Formula & Space group & Case & Functional & Remark & Result \\
\hline
ordered Hf0.5Zr0.5O2 & Pc, No. 7 & Hf-site Cu (CuHf), polar orthorhombic phase, Hf and Zr in alternate (001) planes, charge +2, spin 3/2, about C1 symmetry, nucleus: O with 2 Hf at 2.09 to 2.14 Å, 1 O at 2.19 Å and 1 Zr at 2.19 Å, 5.66 Å from the atom with the most spin & PBEsol on HSE06 geometries & a lower, rearranged state exists & isotropic ¹⁷O hyperfine coupling a -13.2 MHz; axial ¹⁷O hyperfine coupling b (A∥ = a + 2b) -18.9 MHz; quadrupole coupling eQVzz/h of ¹⁷O -4.83 MHz; net spin on the atom (in its Voronoi cell) 0.361 electrons \\
alpha-quartz germania & P3121, No. 152 & O-site N (NO), charge 0, spin 1/2, about C1 symmetry, nucleus: O with 2 Ge at 1.74 Å, 2.96 Å from the atom with the most spin & DD-PBE0 on HSE06 geometries & - & isotropic ¹⁷O hyperfine coupling a -3.62 MHz; axial ¹⁷O hyperfine coupling b (A∥ = a + 2b) -1.16 MHz; quadrupole coupling eQVzz/h of ¹⁷O -7.70 MHz; net spin on the atom (in its Voronoi cell) 0.006 electrons \\
α-quartz silica & P3221, No. 154 & Si-site C adjacent to Si-site Ge (CSi–GeSi), charge -1, spin 1/2, about C1 symmetry, nucleus: O with 1 Si at 1.60 Å and 1 Ge at 1.81 Å, 1.81 Å from the atom with the most spin & HSE06 & this charge is never the stable one & isotropic ¹⁷O hyperfine coupling a -58.5 MHz; axial ¹⁷O hyperfine coupling b (A∥ = a + 2b) -6.00 MHz; quadrupole coupling eQVzz/h of ¹⁷O -6.13 MHz; field-gradient asymmetry η 0.27; net spin on the atom (in its Voronoi cell) 0.038 electrons; net s spin on the atom (in its PAW sphere) 0.006 electrons \\
alpha-aluminum oxide & - & vacancy on the Al sublattice (VAl), charge +2, spin 3/2, about C1 symmetry, nucleus: O with 3 Al at 1.87 to 1.93 Å, with the most spin, mean of 2 alike & DD-PBE0 on HSE06 geometries & a lower, rearranged state exists; the state is in doubt & isotropic ¹⁷O hyperfine coupling a -18.9 MHz; axial ¹⁷O hyperfine coupling b (A∥ = a + 2b) -42.5 MHz; quadrupole coupling eQVzz/h of ¹⁷O -13.9 MHz; net spin on the atom (in its Voronoi cell) 0.825 electrons \\